Computed values

| Formula | Case | Method | Remark | log10 of the site-normalised net rate (s⁻¹) at 150 °C, parallel reactions not considered | log10 of the site-normalised net rate (s⁻¹) at 250 °C, parallel reactions not considered | log10 of the site-normalised net rate (s⁻¹) at 350 °C, parallel reactions not considered | log10 of the site-normalised net rate (s⁻¹) at 450 °C, parallel reactions not considered |
|---|---|---|---|---|---|---|---|
| bare Cu(111) | reaction Si(nPr)(OMe)3 → C6H15O3Si* + H* (by C-H scission; Si(nPr)(OMe)3 = trimethoxy(propyl)silane), 1.48 nm² cell, gas at 10 Pa | transition-state theory on r2SCAN+rVV10 | this method missed its lab check on sticking probabilities; assumes that the H is carried off; with estimated vibrations | -2.4 | -2.2 | -2.2 | -2.2 |